crystal & space group & system & theory & remark & net spin moment [μB per atom] \\
\hline
Nb4CrN5 & R-3m & - & AM05 & - & 0.17 \\
monoclinic VWNb2O8 & C2/m & (100)-plane biaxial strain: -0.8% & revPBE & not the ground state & 0.19 \\
cubic CoHf & Pm-3m & with the lattice vectors of TiCo & r2SCAN & - & 0.47 \\
La2FeCoO6 & P-1 & +3% uniaxial strain along [100] & PBEsol & - & 0.50 \\